Simulation summary

r2SCAN+rVV10 predicts that a surface Si atom (bonded to O and Ge, and to F and Cl of the adsorbate; 0.5 Å above the adsorbate-free surface's top heavy atom) beside reacted ClF3 (split into Cl (on Si) and 3 × F (on Si)) on (100) surface of Si0.5Ge0.5 with each dimer capped by OH at silicon and H at germanium, the groups alternating sides along the row (coverage 0.82 per nm²) (remark: one random arrangement of the alloy; other products may be lower) has a r(Si-O) of 1.65 angstrom, a r(Si-Ge) of 2.35 angstrom, a Si–F bond length to the adsorbate of 1.59 angstrom and a Si–Cl bond length to the adsorbate of 2.04 angstrom.